PtReS4 (space group P2/m) by rev-vdW-DF2 -> average Re-site bond length (6 nearest neighbors) 2.397 angstrom